Computed values

Task: estimate the DFT (PBEsol) result for Cu4 Ga2 Pd1 (space group R-3m) (wavelength: 800, thickness: 10).
Answer: least plasma energy over polarisations 7.41 eV, ratio of the second-greatest to the greatest of the three principal plasma energies 1, reflectance at 800 nm 89 %, plasmonic quality −ε1/ε2 at 800 nm 3.97, lightness L* 78 and redness a* 9